Calculated properties

formula	symmetry	case	method	remark	ratio to the clean film's ballistic conductance (along the same crystal direction)
TiSi2	Fddd	freestanding (001) thin film (t = 1.07 nm), short axis a, long axis c, 5 layers of atoms, ordered N adsorption on the top surface only, areal density 5.1 at./nm², temperature 300 K, transport direction [1-10]	RPBE on rescaled r2SCAN geometries	not checked against measurements; for the clean film: functionals differ widely on its moments	1.01
MoSi2	I4/mmm	freestanding (001) thin film (t = 0.78 nm), conduction along [010] at 300 K, slab of 6 atomic layers cleaved to leave Si 1.29 Å above the underlying Mo plane on each face, ordered array of 9.7 H adatoms per nm² on the upper face	PBEsol on rescaled r2SCAN geometries	not checked against measurements; for the clean film: very sensitive to the Fermi level	1.79
NiSi	Pnma	freestanding (001) thin film (t = 0.84 nm), conduction along [010] at 300 K, slab of 12 atomic layers cleaved to leave Si 0.59 Å above the underlying Ni plane on each face, ordered array of 5.9 O adatoms per nm² on the upper face	PBEsol on rescaled r2SCAN geometries	not checked against measurements; for the clean film: a slightly lower magnetic state may exist	0.824
Ir	Fm-3m	free-standing 1.09 nm thick (110) film, 8 atomic layers, with 9.5 O atoms/nm² adsorbed in an ordered layer on the top face, 300 K, current along [1-10]	PBEsol on rescaled r2SCAN geometries	not checked against measurements; for the clean film: a lower magnetic state may have been missed; for the clean film: functionals differ widely on its moments	0.846
NiSi2	Fm-3m	freestanding (111) thin film (t = 0.62 nm), conduction along [1-21] at 300 K, slab of 6 atomic layers cleaved to leave Si 0.78 Å above the underlying Ni plane on each face, ordered array of 8 F adatoms per nm² on the upper face	PBEsol on rescaled r2SCAN geometries	not checked against measurements; for the clean film: a slightly lower magnetic state may exist	1.07
NbAs	I41md	free-standing 1.77 nm thick (001) film, 12 atomic layers, unlike faces with the top one Nb-terminated, with 8.3 N atoms/nm² adsorbed in an ordered layer on the top face, 300 K, current along the less conductive in-plane <100> axis	DFT (r2SCAN)	not checked against measurements; for the clean film: magnetic here, unlike the bulk, perhaps spuriously	1.15
Rh	Fm-3m	freestanding (111) thin film (t = 1.76 nm), 8 atomic layers thick, top surface covered by an ordered oxygen overlayer at 8 atoms nm⁻², T = 300 K, current ∥ [10-1]	DFT (r2SCAN)	not checked against measurements; magnetic here, unlike the bulk, perhaps spuriously; functionals differ widely on its moments; for the clean film: the relaxation wasn't fully converged; for the clean film: its moments are unsure	0.835
TaN	P-6m2	freestanding (0001) thin film (t = 0.72 nm), 5-atomic-layer slab, Ta termination on both surfaces, ordered N overlayer adsorbed on the upper one at a coverage of 6.7 atoms/nm², 300 K, current ∥ [11-20]	PBEsol on rescaled r2SCAN geometries	not checked against measurements; for the clean film: functionals differ widely on its moments	0.885